Computed values

TASK run on Tl3Cd2I7 [Pbam], (010) surface, 7.4 Å film finished: ionization potential = 6.10 eV